Formula	System	Method	Remark	Result
corundum (Al<sub>2</sub>O<sub>3</sub>)	carbon atom occupying an aluminum lattice site adjacent to a hydrogen interstitial defect (C<sub>Al</sub>–H<sub>i</sub>), charge 0, C3 symmetry, local vibrational mode: the highest of 4, mainly a stretch of C-H	r²SCAN	-	1D anharmonic fundamental frequency along this mode 3582 1/cm; first-overtone band position including anharmonicity 7078 1/cm; ν<sub>anh</sub>(0→1) with D replacing H 2644 1/cm; anharmonic H/D frequency ratio 1.355; (ν<sub>anh</sub> − ν<sub>harm</sub>)/ν<sub>harm</sub> -2.4 %
monoclinic HfO<sub>2</sub>(-111) hydroxylated to 2.3 bridged and 2.3 terminal OH groups/nm²	N atom (bonded to 2 C and Hf; one of 2 alike) of intact adsorbed Hf(NMe2)4, at a coverage of 0.76/nm²	r2SCAN ΔSCF on r2SCAN+rVV10 geometries	its lab check passed, but had no case like this; at best metastable, as a reacted form is lower	N 1s BE (vs. E<sub>vac</sub> of the adsorbate-free surface, one-point calibration to experiment) 402.62 eV
Heusler ScCu<sub>2</sub>Ga	r2SCAN-relaxed structure	r2SCAN + spin-orbit coupling + Boltzmann transport with a constant mean free path	the same calculation in r2SCAN missed its lab check	apparent carrier density 1/(e·abs(⟨R<sub>H</sub>⟩)) at 295 K 2.45 ×10²² cm⁻³; Hall mobility per nm of mean free path at 295 K 1.96 cm²/(V s)
Cl-terminated Si(100)-(2×1) (initially one Cl per dimer atom) with 6.8 Cl atoms per nm² replaced by F	recoil ejection of SiF from the surface, individual trajectory after a 8.553 eV surface-normal kick toward the vacuum on SiF as a whole, linked to the slab by 3 Si–Si bonds, its Si located 1.51 Å below the uppermost atom, 1.18 nm² cell at 0 K	r2SCAN molecular dynamics	-	peak restoring force F<sub>max</sub> on SiF 4.66 eV/Å; upward displacement of the SiF at maximum restoring force 1.11 Å; polar ejection angle θ of SiF at the moment of escape 23 degrees; E<sub>∥</sub> of SiF as it clears the surface 0.16 eV; rotational and vibrational kinetic energy of SiF on leaving the surface 0.16 eV; kinetic energy in the slab upon escape of the SiF species 0.79 eV